We ran r²SCAN on Na2Fe3Si3 (P21/m) and found that its formation energy is 0.01 eV/atom.
We ran r²SCAN+U on CaMg₃VO₅ (R3m) and found that its formation energy is -2.87 eV/atom.
We ran r²SCAN+U on Cd4NiO5 (R-3m) and found that its formation energy is -1.27 eV/atom.
We ran r²SCAN on TaV₂C₂ (Fddd) and found that its formation energy is -0.58 eV/atom.
When PdPt2Au (Pmmn) is calculated with r²SCAN, the formation energy is -0.03 eV/atom.
We ran r²SCAN on Mn₂Au₃Si (P2₁/m) and found that its formation energy is -0.24 eV/atom.
When Sr₂TaP₂ (Pmc2₁) is calculated with r²SCAN, the formation energy is -1.03 eV/atom.
When YFeAl₂ (Cmcm) is calculated with r²SCAN, the formation energy is -0.33 eV/atom.